DFT results

According to r2SCAN+U, ilmenite-type MgMnO3 has an E_f of -2.4 eV/atom. At the r2SCAN+U level, Na2CuTiO4 (C2/m) shows a theoretical density of 4.32 g/cm3. According to r²SCAN, Sc3Rh4Sb3 (Imm2, no. 44) has a theoretical density of 8.03 g/cm3, an energy above the lowest-energy combination of other phases of -39 meV/atom, a cohesive energy of the solid of 5.17 eV/atom and a total density of states (TDOS) at E_F of 0.27 per eV per atom. According to r2SCAN with the gap of HSE06, with independent particles, NaMgGeTe3 (P-31m, no. 162) has a k_film(248 nm) of 1.57 and a film refractive index at 248 nm of 2.88. According to r2SCAN+rVV10, the (100) facet of LaBN2 (P21, no. 4) has a surface energy of 1.3 J/m2. At the r2SCAN with the coupling to phonons level, RhGa8 (I4/mcm, no. 140) (spin-orbit: if heavy) shows a Sommerfeld constant from r2SCAN with any spin-orbit coupling correction included of 12.86 mJ/(mol K²). According to r2SCAN+rVV10, Ga2BAsS2 (P3m1, no. 156) has a V/N of 19 Å³ per atom. According to r2SCAN+U, Cu2Be3O4 (R-3m, no. 166) has a V/N of 9 Å³ per atom.